* K4OI2 [I4/mmm], +2% biaxial strain in the (100) plane, other dimensions held: DFT (PBE) (remark: doubtful: the differences between the cells may be largely numerical noise or rounding) effective mass of electrons 0.35 mₑ
* In1 Sc1 Se3 [P6_3/mmc]: PBEsol0 calculated band gap E_g 1.5 eV
* Ni3Ag3Sn2 [Pmm2]: DFT (r2SCAN) N(E) within ~0.2 eV of E_F 0.560 states/eV per atom
* Cu4 O4 W1 [I4/mmm]: MACE-MPA-0 (machine-learned potential) wavenumber of the lowest-lying optical phonon at the Brillouin zone centre (negative if imaginary) 86.06 1/cm
* Al1 In1 Mg1 O4 [Imma]: DFT (r2SCAN) heat of formation -2.7 eV per atom
* Mg2AuGe [F-43m], on the lattice of Mg2CuGe: PBE+D3 N(E) within ~0.2 eV of E_F 0.494 states/eV per atom, avg. Fermi velocity v_F 8.045 10⁵ m/s
* Cd2Bi [P6/mmm]: DFT (PBE) N(E) within ~0.2 eV of E_F 0.488 states/eV per atom, avg. Fermi velocity v_F 9.339 10⁵ m/s
* c-boron nitride: rev-vdW-DF2 ΔE (vs. P63/mmc phase) -7.43 meV/atom